Computed values

crystal	space group	method	remark	energy of mixing from IO2F and NbO2F in the Cc structure [meV/atom]
NbIO4F2	P1	SCAN+rVV10	doubtful: the cell and its end members may not have kept one structure	-5.338